DFT results

compound  space group  system  functional  result
sodium peroxide (NaO)  #189  biaxially strained by -2.4% in the (11-20) plane, cell otherwise fixed  DFT-PBE  static relative permittivity 5.5
Ni-Au-Cu-Sn compound Ni4AuCuSn2  #166  +1.5% (0001) biaxial strain  PET-OMat-S (machine-learned potential)  atomic volume 14.3 Å³ per atom